Crystal; Space group; Theory; Result
monoclinic La2YThN4; P2/m, monoclinic; r2SCAN, for its lowest face; "surface formation energy per unit area 0.87 J m⁻²; work function Φ 1.45 eV"
tetragonal CsCa3SiAs; P4/nmm, tetragonal; r2SCAN, for its lowest face; "surface formation energy per unit area 0.14 J m⁻²; E_vac − E_VBM for this surface 1.66 eV"
hexagonal InTa3Si6N12; P-62m, hexagonal; r2SCAN+rVV10, for its lowest face; "surface formation energy per unit area 0.18 J m⁻²; work function Φ 3.32 eV"
cubic Ir3Ge7; Im-3m, cubic; PBEsol, for its lowest face; "surface formation energy per unit area 1.09 J m⁻²; work function Φ 4.48 eV"
trigonal Sc5SnB8Sb; P3m1, trigonal; r2SCAN+rVV10, for its lowest face; "surface formation energy per unit area 0.51 J m⁻²; work function Φ 4.84 eV"
cubic Ti8C7; P4_332, cubic; r2SCAN, for its lowest face; "surface formation energy per unit area 1.96 J m⁻²; work function Φ 4.03 eV"
orthorhombic RbMgF3 (rubidium magnesium fluoride); Cmcm, orthorhombic; r2SCAN+rVV10, for its lowest face; "surface formation energy per unit area 0.24 J m⁻²; E_vac − E_VBM for this surface 6.28 eV"
tetragonal BaY2Sc29S32; P4/mmm, tetragonal; r2SCAN, for its lowest face; surface formation energy per unit area 0.39 J m⁻²